Calculated properties

hexagonal La5CuBi3 (P63/mcm), lanthanum vacancy (Vac_La) diffusion, path: the easiest that leads in all three directions by r²SCAN+rVV10 on a learned potential's paths -> energy barrier for 3D migration 1.64 eV
trigonal Ba6NiCu (P-31c), Ba_i diffusion, path: the easiest that leads in all three directions by r²SCAN on a learned potential's paths -> energy barrier for 3D migration 0.11 eV